Compound	Space group	System	Theory	Result
KAgTe	P63/mmc	-	r2SCAN+rVV10	formation energy -0.74 eV per atom
Mn8GeSbTe4	Cmmm	double counting: fixed, bands: r2scan, kelvin: 600	r2SCAN+DMFT at 600 K with a fixed double counting, paramagnetic, with an assumed rate for phonons	ρ(T = 600 K) calculated within DMFT 1427 μΩ-cm; paramagnetic DMFT Seebeck coefficient at 600 K -46 μV/K